We ran RPBE on rescaled r2SCAN geometries on (0001) cleavage through a layer of substitutional In on Ru sites in Ru in P63/mmc (3.95 In per nm² or 1 per 4 primitive cells of the plane, neutral cell, cut between atomic planes 2.13 Å apart) (remark: not checked against measurements; may be of another magnetic state) and found that its relaxed cleavage energy (sum over both faces) is 3.46 J m-2.

We ran PBEsol on rescaled r2SCAN geometries on decohesion between adjacent (111) planes in CdSe in F-43m (cut between atomic planes 2.65 Å apart, with Cd outermost on one side and Se on the other) (remark: not checked against measurements; may depend on the slab's thickness) and found that its ideal work of separation to form two surfaces relaxed with (1×1) periodicity is 1.771 J m-2 and its ideal work of separation W_sep to create two unrelaxed surfaces is 1.867 J m-2.

We ran r2SCAN+rVV10 on r2SCAN geometries on cleavage on the (100) plane of CaO in Fm-3m (cut between atomic planes 2.40 Å apart, with Ca and O outermost on both sides) (remark: not checked against measurements) and found that its ideal work of separation to form two surfaces relaxed with (1×1) periodicity is 1.885 J m-2, its ideal work of separation W_sep to create two unrelaxed surfaces is 1.913 J m-2 and its maximum traction under rigid separation (estimated at the r2SCAN peak-traction opening) is 13.7 GPa.

We ran r2SCAN+rVV10 on r2SCAN geometries on decohesion between adjacent (11-20) planes in AlTi2C in P63/mmc (MAX-phase structure, cut between atomic planes 1.53 Å apart, with Ti, Al and C outermost on both sides) (remark: not checked against measurements; may depend on the slab's thickness; r2SCAN probably overstates the clean faces' magnetism) and found that its ideal work of separation to form two surfaces relaxed with (1×1) periodicity is 5.44 J m-2.